First-principles data

Calculations on BaScThZrN4 (space group P2/m) with r²SCAN yield a formation enthalpy of -1.58 eV per atom.

With the study of a defect (r2SCAN, along one configuration coordinate), we obtain for a P atom occupying a S lattice site in MgZn3AlAsS4 (space group P1) a width of the acceptor-related luminescence band at room temperature of 0.36 eV and a defect electron-phonon coupling strength (Huang-Rhys S) of 11.9.

With r²SCAN, we obtain for FeCo5Al4 (space group P4/mmm) a formation enthalpy of -0.46 eV per atom.

Calculations on RbZr3Ir3Pt2AlAs3 (space group R3m) with r²SCAN yield a cell volume per atom of 20.1 A^3/atom.

With r2SCAN+rVV10, we obtain for CsRbTe (space group F-43m) a cell volume per atom of 54.6 A^3/atom.

With r2SCAN+U, at the ground state's structure, we obtain for ordered LiSrGa0.75Al0.25N2 (space group P1) an estimated EC − E_5d(Ce³⁺) of 0.49 eV.

Calculations on the (110) surface of TlIn7P8 (space group F-43m) with the study of adsorption in HSE06 (starting from r2SCAN+rVV10's structures) yield a HSE06 ΔE_ads(S) of -0.03 eV.

Calculations on YbZrS3 (space group R-3) with r2SCAN+rVV10 yield a computed Eg^dir of 0.28 eV.